A 2D sheet of trigonal In2SSe [P3m1] (2-layer) was studied in HSE06@PBE, where its computed smallest direct gap equals 1.888 eV.